compound & symmetry & theory & remark & energy of mixing ΔE$_{mix}$ (reference states: ScN and ScP, both in space group Fm$\bar{3}$m) [meV/atom] \\
\hline
Sc4PN3 & Pm-3m & PBEsol & doubtful: the cell and its end members may not have kept one structure & 352.4 \\